DFT results

| formula | space group | system | theory | remark | result |
|---|---|---|---|---|---|
| pristine (0001) face of the α polymorph of Al2O3 | - | ordered monolayer of the thiol C12H23F3S (R-SH → RS* + H*, R = 12,12,12-trifluorododecyl, H* on a surface anion), 2.56 molecules/nm², 1 per cell | BEEF-vdW on rev-vdW-DF2 geometries | not checked against measurements | average reaction energy per adsorbate (uncoated surface and gas as reference, negative = favourable) -2.07 eV |
| clean β-Si3N4(0001) slab | - | surface Si atom (bonded to 3 N, and to O of the adsorbate; 0.2 Å below the adsorbate-free surface's top heavy atom; one of 2 alike) beside reacted acetylacetone (enol) (split into C5H7O2 (on N and Si) and H (on N)), θ = 0.67 nm⁻² | r²SCAN ΔSCF on r²SCAN+rVV10 geometries | its lab check passed, but had no case like this; the surface is metastable, as it has a lower form; other products may be lower | Si 2p3/2 core ionization energy (relative to the vacuum level of the surface with no adsorbate, calibrated using one experimental peak) 107.51 eV; Si 2p3/2 relative binding energy (substrate line set to zero) 0.70 eV; initial-state Si 2p3/2 chemical shift referenced to the substrate signal 0.45 eV; final-state relaxation term in BE(Si 2p3/2) − BE(substrate Si 2p3/2) 0.25 eV |
| Mo(110) (clean surface) | - | reaction MoO2Cl2 → MoOCl2* + O* at a full inhibitor layer of butylphosphonic acid (bound by BuPO3H2 → PC4H10O3* + ½ H2; 5.9 per nm²), A = 1.54 nm² per cell | r²SCAN+rVV10 | not checked against measurements; a structure isn't fully relaxed; from a constrained structure, not a true saddle; its electronic state is in doubt; the inhibitors move aside, over an unknown barrier | ETS − E(separated reactants) 4.39 eV; shift of the transition-state energy by the inhibitor, inhibited less uninhibited surface, each at its best site 9.55 eV |
| zinc-blende SiGe | F-43m | vacancy of Ge next to interstitial O, an ordered alloy, in its lowest form at each charge | HSE06 hybrid DFT | not checked against measurements | defect relaxation volume for q = 0 -18.0 Å3; min. slope of formation energy vs. (001) biaxial tensile strain across orientational variants of the defect, charge 0 13 meV/%; maximum dE_f/dε over defect orientations for biaxial tensile strain in the (001) plane, charge state 0 345 meV/%; strain derivative of the defect formation energy for uniaxial stress along [110] (tensile strain positive), charge state 0, minimum over defect orientations 6 meV/%; strain derivative of the defect formation energy for uniaxial stress along [110] (tensile strain positive), charge state 0, maximum over defect orientations 176 meV/% |
| bare TiN(100) | - | reaction [C4H9S]* + WCl5 → Cl* + [C4H9S]WCl4 at a full inhibitor layer of butanethiol (bound by BuSH → C4H9S* + ½ H2; 5.6 per nm²), less one molecule per cell,, 1.78 nm² cell, gas at 10 Pa | transition-state theory on r²SCAN+rVV10 | not checked against measurements; from a constrained structure, not a true saddle; the reference layer relaxed to a lower form; the top may be a constrained point on the way into the layer; with estimated vibrations | base-10 logarithm of the reactive sticking coefficient, 400 °C -6.2 |
| HfCp(NMe2)3 adsorbed on bare Ti(0001) | - | undissociated, 0.84 molecules/nm² | r²SCAN+rVV10 | the slab's magnetism is unchecked; the slab's magnetism is probably much exaggerated; at best metastable, as a reacted form is lower in r2SCAN+rVV10 | ΔΦ -0.92 eV; absolute net spin population of the adsorbate from Hirshfeld analysis 0.33 μ_B |
| diamond cubic Si | - | Co_i, at the lowest point of the migration energy curve | GGA-PBEsol | the same calculation in r2SCAN missed its lab check | Ω_rel for q = +1 with EF at the valence-band maximum 0.2 Å3; trace of the relaxation volume tensor for q = +1, EF at the CBM -2.8 Å3 |
| Al | Fm-3m | Ti-S pair (Ti on Al's site and S off-centre on a vacant Al site), 108-site supercell, 4.29 Å apart, on lattice sites 3.99 Å apart, sharing no host neighbours, S beside 3 Al | PBEsol on rescaled r²SCAN geometries | the same calculation in r2SCAN missed its lab check on indium's pairs in Cu and Ag; takes r2SCAN's k-mesh correction, which is too large for this functional; may include binding to the vacancy beside S; the interaction reaches far, so further shells and periodic images may matter | binding energy Eb (positive values indicate an attractive interaction) 0.197 eV |
| bare W(110) | - | reaction MoO2Cl2 → MoO2Cl* + Cl* at a full inhibitor layer of bis(dimethylamino)dimethylsilane (bound by SiMe2(NMe2)2 → SiC4H12N* + C2H6N*; 1.3 per nm²), 1.48 nm² cell, gas at 10 Pa | transition-state theory on rev-vdW-DF2//r²SCAN+rVV10 | not checked against measurements; an upper limit; with estimated vibrations | base-10 logarithm of the reactive sticking coefficient, 400 °C 0.0 |
| gas-phase reaction ZrBr4 + NH3 → ZrBr3(NH2) + HBr | - | - | ωB97M-V//PBE0-D3(BJ) | not checked against measurements; the barrier from the reactants' complex may be much higher | ΔH^‡ at 298 K for one step, referenced to isolated reactants 75.5 kJ/mol; ΔG‡ (298 K, 1 bar), one step, relative to separated reactants 114 kJ/mol; ΔG‡ (500 K, 1 bar), one step, relative to separated reactants 141 kJ/mol; ΔG‡ (700 K, 1 bar), one step, relative to separated reactants 167 kJ/mol |
| bare RuAl(110) | - | Cl atom (bonded to 2 Al and 2 Ru of the surface) of reacted PCl3 (split into P (on Al and Ru) and 3 × Cl (on Al and Ru)), coverage 1.00 per nm² | r²SCAN ΔSCF on r²SCAN+rVV10 geometries | not checked against measurements; other products may be lower | Cl 2p3/2 binding energy plus the adsorbate-free surface's work function minus the 2p3/2 binding energy of Cl bonded to P in gaseous PCl3 -2.70 eV; initial-state part of BE(Cl 2p3/2) + Φ(adsorbate-free surface) − BE(2p3/2 of P-bonded Cl in PCl3 gas) 0.30 eV; core-hole screening part of the Cl 2p3/2 CLS relative to Cl bonded to P in an isolated PCl3 molecule, with the pre-adsorption surface work function added to the binding energy -3.00 eV |
| aqueous half-reaction [VO2Cl(OH)]⁻ + H2O + H⁺ + e⁻ ⇌ [VOCl(OH)2(H2O)]⁻ | - | - | PBE0-D3(BJ)/SMD//B3LYP-D4 with no outer waters | the same calculation in ωB97M-V/SMD missed its lab check; the method's mean absolute error on like measurements is 0.38 V | standard electrode potential vs SHE 0.38 V |
| Y-substituted polar orthorhombic ZrO2 with Y on 6.25% of cation sites and 1.56% of the O sites vacant to compensate it | - | epitaxial constraint: polar phase (001), biaxial strain 0%, orientation of lowest energy for this phase, 1 SQS, Zr30Y2O63 | r2SCAN meta-GGA | not checked against measurements | calculated band gap Eg (counting any defect levels) 3.8 eV |
| thermal ALD of Ru on Ru(0001) from RuCl4, then B2H6 | - | doses: 10 Pa for 2 s then 100 Pa for 10 s, with 5 s purges | a mean-field microkinetic model on RPBE//rev-vdW-DF2 (worse than guessing on published processes) | this model missed its lab check; self-limited growth | net Ru atom uptake per ALD cycle at 100 °C 15 atoms/nm²; net Ru atom uptake per ALD cycle at 200 °C 18 atoms/nm²; net Ru atom uptake per ALD cycle at 300 °C 20 atoms/nm²; net Ru atom uptake per ALD cycle at 400 °C 20 atoms/nm² |
| gas-phase reaction Al(CH3CH(CH2)CH3)3 → Al(CH3CH(CH2)CH3)2 + CH3CH(CH2)CH3 | - | - | a collision-limit estimate on PBE0-D3(BJ) with Lindemann falloff | not checked against measurements | log10 of the upper limit to the rate constant in s⁻¹ at 300 °C in 100 Pa of N2 -7.1 |
| gas-phase bond fission of SiOF yielding SiO + F | - | - | CCSD(T)//ωB97X-D3(BJ) | not checked against measurements | BDE at 0 K 3.54 eV |
| aluminum replacing one host atom in the outermost plane of the rhodium (100) surface | - | - | rev-vdW-DF2 | this method missed its lab check on pure metals | substitution energy E_sub (Al on the Rh site, elemental solid reference states) -2.01 eV; E_segr from a like site at 3.7 Å depth to this site (negative if exothermic) -0.36 eV |
| monoclinic HfZrO4 | #7 | Cu_Hf, polar orthorhombic phase, Hf and Zr in alternate (001) planes, charge +1, spin 2, about C1 symmetry, nucleus: O with 2 Zr at 2.11 to 2.23 Å, 1 Hf at 2.21 Å and 1 Cu at 2.22 Å, 2.22 Å from the atom with the most spin | PBEsol on HSE06 geometries | this charge is never the stable one; a lower, rearranged state exists; not a gapped ground state in this method | isotropic ¹⁷O hyperfine constant A_iso -6.91 MHz; anisotropic ¹⁷O hyperfine coupling constant b (A∥ = a + 2b) -4.61 MHz; CQ(¹⁷O) -1.98 MHz; Voronoi spin population of the atom 0.127 electrons |
| substitutional Ag impurity at a lattice site 3.7 Å beneath the (110) surface of Cu | - | - | RPBE on rescaled rev-vdW-DF2 geometries | the same calculation in rev-vdW-DF2 missed its lab check on pure metals | substitution energy E_sub (Ag on the Cu site, elemental solid reference states) 0.41 eV |
| a Si dangling bond (backed by two Si and one O) near the interface of Al2O3 on Si(001) | - | 0.6 Å into the Si from interface 1, the upper (001) face of Si against Al2O3, total charge +1, reaction: Si-H + H on an anion → bare Si + H2 | HISS | one path at one site in one model; the same calculation in HSE06 missed its lab check | forward barrier height 1.37 eV |
| a-InGaO (In:Ga = 3:1) | - | Ga atom (bonded to 4 O at 1.82 to 1.89 Å), quenched structure 3, no defects | LAK on r²SCAN geometries | such values missed their lab check; a learned potential made the glass | ⁷¹Ga QCC (C_Q) 21.0 MHz |
| formation of CH4 and SiF2(OH)2 from SiF(OH)2(CH3) and HF in aqueous solution | - | pure water as a continuum only, non-dissociated solutes at 1 mol/L | PBE0-D3(BJ)/SMD//B3LYP-D4 | checked against only a few measurements; the continuum hydrates HF too weakly | ΔG_rxn at 25 °C -116.4 kJ/mol |
| hexagonal MoP | #187 | suspended 0.96 nm diameter [0001]-oriented nanowire, 16-atom Mo8P8 repeat unit, axial transport at 300 K | PBEsol on rescaled r²SCAN geometries | not checked against measurements; functionals differ widely on its moments | ballistic conductance Gb 4.99 G₀; ballistic conductance per unit cross-sectional area 0.540 ×10¹⁵ S/m²; ballistic conductance per unit area relative to bulk 0.712; conductivity relative to bulk at the same constant relaxation time 0.269; fraction of the ballistic conductance carried by the more conductive spin channel 52 % |
| sinoite (Si2N2O) | - | (N_O–O_N) defect complex, charge 0, atom: Si with 4 N at 1.63 to 1.75 Å, 1.6 Å from the defect | PBEsol ΔSCF on r²SCAN geometries | such values missed their lab check; the frozen core may make Si's shifts 10 to 20% too large | Si 2p core-level shift relative to the perfect crystal -1.13 eV |